{"formula": "AlSe", "sg": "P63mc", "case": "sheet, 2 layers", "xc": "DFT (LDA)", "electron affinity [eV]": 4.21}
{"formula": "tetragonal VMg4O5(001) slab", "sg": "I4/m", "case": "4.2 Å film", "xc": "DFT-r2SCAN", "remark": "not the ground state", "electron affinity [eV]": 1.65}